Calculated properties

* monoclinic HfO2 (space group P21/c, No. 14), Sc replacing Hf adjacent to interstitial Cu, charge +1, spin 1/2, about C1 symmetry, nucleus: Hf with 7 O at 2.05 to 2.22 Å and 1 Cu at 2.59 Å, 2.59 Å from the atom with the most spin: DD-PBE0 on HSE06 geometries (remark: hardly checked against measurements for such a metal; the isotropic part lacks core polarization) isotropic hyperfine coupling constant of ¹⁷⁷Hf -5.06 MHz, dipolar ¹⁷⁷Hf hyperfine coupling constant T (A∥ = a_iso + 2T) -0.28 MHz